Computed values

Calculations on SnGe3O8 in P2 (+1% uniaxial strain along [001]) with r²SCAN (remark: doubtful) yield a harmonic average of the effective mass of holes over crystal directions of 2.049 m_e.

With r2SCAN+rVV10, we obtain for Na₂TaNbO₆ in R3̄, rhombohedral (remark: doubtful) a harmonic average of the effective mass of holes over crystal directions of 3.582 m_e.

With DFT-LDA, we obtain for cubic PbHfO3 in Pm-3m (at 3 GPa) a harmonic average of the effective mass of holes over crystal directions of 0.444 m_e.

Calculations on Al₄GeSiS₁₀ in Pmn2₁, orthorhombic (biaxially strained by +1.6% in the (001) plane, cell otherwise fixed) with GGA-PBE (remark: doubtful) yield a harmonic average of the effective mass of holes over crystal directions of 1.549 m_e.